Simulation summary

r2SCAN+U+rVV10 gives a C4H8K2N4NiO10(0 0 1) slab (space group P2_1/c, No. 14) (top layer H (out of H2ON), then HO, half a layer of O, half a layer of O, N, K, HON (out of H2ON) and C, from the bulk band edges) an electron affinity of 2.6 eV. HSE06 gives a copper tungstate(1 0 0) slab (space group P-1, No. 2) (top layer O, then O, CuW, O, O and O, from the bulk band edges) an electron affinity of 4.8 eV. r2SCAN predicts that the (0 0 1) surface of karrooite (magnesium dititanate) (space group Cmcm, No. 63) (top layer half a layer of MgO, then O, from the bulk band edges) has an electron affinity of 3.1 eV. r2SCAN+rVV10 gives the (001) surface of Tl3SbS4 (space group P-1) (ending in Tl over S, from the bulk band edges) an electron affinity of 3.6 eV.